Task: estimate the r2SCAN+rVV10 result for a Cl atom (bonded to Si; one of 2 alike) of intact adsorbed Si(nPr)Cl3 on Ru(0001) with a quarter monolayer of atomic oxygen adsorbed at hcp hollows in a (2×2) arrangement (θ = 0.99 nm⁻²) (remark: at best metastable, as a reacted form is lower).
Answer: Cl-Si bond distance 2.04 Å and height relative to the topmost heavy atom of the surface before adsorption 4.6 Å

Task: estimate the r2SCAN+rVV10 result for a Cl atom (in Cl2HSi; bonded to Si; one of 2 alike) of the adsorbed product of the step O-H* + SiHCl3 → O-SiHCl2* + HCl on SiO2(101) (α-cristobalite, single SiOH: 4.9 nm⁻²) (θ = 0.61 nm⁻²) (remark: the product may have lower forms).
Answer: Cl-Si bond distance 2.04 Å and height relative to the topmost heavy atom of the surface before adsorption 2.0 Å